Simulation summary

formula & case & theory & remark & result \\
\hline
a-InGaZnO$_4$ (cooling rate 270 K/ps) & Zn atom (bonded to 4 O; 3.34 Å from the defect) at interstitial H (charge -1; as H on metal; nearest metals Zn at 1.6 Å, Ga at 2.4 Å, Ga at 2.6 Å, Zn at 3.3 Å and Zn at 3.4 Å) & r2SCAN & not checked against measurements; a learned potential made the glass; usually not the lowest form at this charge; includes a lasting rearrangement of the glass; without the cell's charged background, about 0.2 eV higher per unit of positive charge; with the core hole its sign may differ & initial-state Zn 1s core-level binding energy shift relative to the Zn average in the defect-free film 0.28 eV; initial-state chemical shift of the Zn 1s XPS binding energy from the same atom's defect-free value -0.06 eV \\
hydroxylated α-cristobalite SiO$_2$(101) with 4.9 single silanols per nm² & reaction O-Hf(NEtMe)3* + NH2 → O-Hf(NEtMe)2(NMeCHMe)* + NH3 (hydrogen abstraction by a radical; following O-H* + Hf(NEtMe)4 → O-Hf(NEtMe)3* + HNEtMe; the grafted Hf is bonded to one O and one OH of the surface), 1.63 nm² slab cell & RPBE//r²SCAN+rVV10 & not checked against measurements & adsorption energy before reaction, E(adsorbed) − E(separated) -0.04 eV; reaction energy after desorption of the gaseous product, relative to the separated reactants -1.00 eV; reaction energy ΔE, separated reactants → adsorbed products (before desorption) -0.97 eV; energy required to desorb the gaseous product -0.03 eV \\